{"formula": "amorphous In-Zn mixed oxide with a molar In-to-Zn ratio of 5:1", "case": "In atom (neighbours O at 2.02, 2.14, 2.21, 2.22, 2.37 and 2.51 Å; nearest metal In at 3.25 Å; 4.41 Å from the defect) at an O vacancy with one H 2.5 Å away (charge 0; as H on metal; the missing O was bonded to 3 In and 1 Zn; the metals nearest to the vacant site are In at 2.0 Å, In at 2.4 Å, In at 2.5 Å, In at 2.5 Å and Zn at 3.7 Å)", "xc": "LAK on r2SCAN geometries", "remark": "a learned potential made the glass; it may ionize in a larger cell; this form is never the stable one in HSE06", "net s spin on the atom (in its PAW sphere) [electrons]": 0.002, "net p spin on the atom (in its PAW sphere) [electrons]": 0.001, "net d spin on the atom (in its PAW sphere) [electrons]": 0.001}
{"formula": "amorphous GeSe", "case": "reaction Ge-Se + H2 → Ge-H + H-Se of one molecule with one Ge-Se bond, at one 2.53 Å bond picked for a low transition state, with the attacked Ge bonded to 2 Se and 1 Ge, and the leaving Se to 2 Ge at an angle of 99° to the bond, in the product", "xc": "r2SCAN+rVV10", "remark": "a learned potential made the glass", "Bader charge of the attacked Ge [e]": 0.56, "Bader charge of the leaving Se [e]": -0.25, "Bader charge of the molecule's attacking H [e]": -0.37, "Bader charge of the transferred H [e]": -0.02}
{"formula": "gaseous SiClBr2I", "case": "name: dibromochloroiodosilane", "xc": "binary-encounter-Bethe (BEB) theory on Hartree-Fock orbitals with an ωB97M-V threshold", "remark": "this method missed its lab check", "peak total electron-impact ionization cross section [Å²]": 18.1}
{"formula": "amorphous In-Zn mixed oxide with a molar In-to-Zn ratio of 1:2", "case": "O atom (bonded to 1 In and 3 Zn; 3.23 Å from the defect) at interstitial H (charge +1; as a hydroxyl; nearest metals Zn at 2.3 Å, Zn at 2.5 Å, In at 2.7 Å, In at 2.7 Å and In at 2.7 Å)", "xc": "LAK on r2SCAN geometries", "remark": "such values missed their lab check; a learned potential made the glass", "quadrupole coupling C_Q of ¹⁷O [MHz]": 1.47}